{"formula": "H-covered Ru(0001) (θ = 1 ML, fcc sites)", "case": "surface Ru atom (bonded to 3 H and 9 Ru, and to N of the adsorbate; 0.1 Å above the adsorbate-free surface's top heavy atom) beside intact adsorbed 1,2,4-triazole, surface coverage 0.99 nm⁻²", "xc": "r2SCAN on r2SCAN+rVV10 geometries", "ground-state partial charge on Ru from Bader analysis [e]": 0.30, "Ru Bader charge (core-hole state, incl. hole charge) [e]": -0.01}